{"formula": "FrCl5", "sg": "C2/m", "xc": "HSE06 hybrid DFT", "calculated least direct gap [eV]": 3.53, "calculated band gap with spin-orbit coupling [eV]": 3.50, "calculated least direct gap with spin-orbit coupling [eV]": 3.52}
{"formula": "tetragonal YPt₃B (yttrium platinum boride)", "sg": "P4mm", "xc": "r2SCAN meta-GGA", "nearest neighbours (Pt–B) [Å]": 2.06, "nearest neighbours (Y–Pt) [Å]": 2.87}
{"formula": "Hf6NbIr5", "sg": "Cmmm", "xc": "r2SCAN meta-GGA", "resistivity times mean free path along worst axis [×10⁻¹⁶ Ω m²]": 16.1}
{"formula": "orthorhombic SrPdPtGa₅ intermetallic", "sg": "Imm2", "xc": "r2SCAN meta-GGA", "bulk modulus [GPa]": 82}
{"formula": "YHIBr", "sg": "R3m", "xc": "r2SCAN+rVV10", "mean electron effective mass [electron masses]": 1.00}
{"formula": "orthorhombic CaAu₂In₃ intermetallic", "sg": "Pmc2₁", "xc": "r2SCAN meta-GGA", "permittivity at 633 nm (ε1)": -17, "permittivity at 633 nm (ε2)": 22}
{"formula": "orthorhombic Ti₆Fe₅Ir intermetallic", "sg": "Immm", "xc": "r2SCAN meta-GGA", "nearest neighbours (Ti–Fe) [Å]": 2.55, "nearest neighbours (Ti–Ir) [Å]": 2.63}
{"formula": "monoclinic CoRh₂Te₄ (cobalt rhodium telluride)", "sg": "C2/m", "xc": "r2SCAN meta-GGA", "mean Bader charge (Co) [e]": 0.44, "mean Bader charge (Rh) [e]": -0.19, "mean Bader charge (Te) [e]": -0.01}
{"formula": "Cs2LiFe(CN)6", "sg": "Fm-3m", "xc": "r2SCAN meta-GGA", "formation energy [eV per atom]": -0.20}
{"formula": "PtAgSb6", "sg": "C2/m", "xc": "r2SCAN+rVV10", "states at Fermi level with spin-orbit coupling [per eV per atom]": 0.43}
{"formula": "Cs3WF7", "sg": "P4/mbm", "xc": "HSE06 hybrid DFT", "calculated band gap [eV]": 2.14}
{"formula": "trigonal BaHfAs₂O₈", "sg": "P3̄", "xc": "r2SCAN meta-GGA", "elastic constant (C11) [GPa]": 70.6, "elastic constant (C12) [GPa]": 0.1, "elastic constant (C13) [GPa]": 29.7, "elastic constant (C33) [GPa]": 68.5, "elastic constant (C44) [GPa]": 35.7, "elastic constant (C14) [GPa]": 6.0}